DFT results

compound & symmetry & functional & remark & total magnetic moment per atom [μB/atom] \\
\hline
magnesium diselenite & Pbcn & r²SCAN & - & 0.00 \\
GdScO3 & Pnma & r²SCAN & - & 0.00 \\
CaIn2As2 & P6_3/mmc & r2SCAN+rVV10 & - & 0.00 \\
LiLa4CuO8 & Cmmm & r²SCAN & - & 0.00 \\
ZrTa3C4 & R-3m & r²SCAN & - & 0.00 \\
Ca3Pd4P4 & Immm & r²SCAN & - & 0.00 \\
Zn3TeS2 & Cc & HSE06 & - & 0.00 \\
HfVGe & I4/mmm & PBEsol & - & 0.00 \\
O3-NaTiO2 & R-3m & r²SCAN & the magnetic order is undecided & 0.00 \\
calcite-type aluminium orthoborate & - & r²SCAN & - & 0.00 \\
YScO2(O2) & Cm & r²SCAN & - & 0.00 \\
dicesium trisulfide & Cmc2_1 & r²SCAN & - & 0.00 \\
Mg5O4(OH)2 & P-3m1 & r2SCAN+rVV10 & - & 0.00 \\
Ba2Ti3O8 & C2/m & r2SCAN+U & - & 0.00 \\
Cu2BeGeTe4 & I-4 & HSE06+D3 & - & 0.00 \\
rutile palladium(IV) oxide & - & r²SCAN & the magnetic order is undecided & 0.05 \\